Computed values

DFT-PBEsol run on MnLi2F6 (No. 164), +2% biaxial strain in the (0001) plane (remark: doubtful) finished: reciprocal of the direction-averaged inverse hole effective mass = 5.599 m_e
PBE+D3(BJ) run on α-ZrNBr, on the lattice of ZrNI finished: electron band mass = 0.44 m_e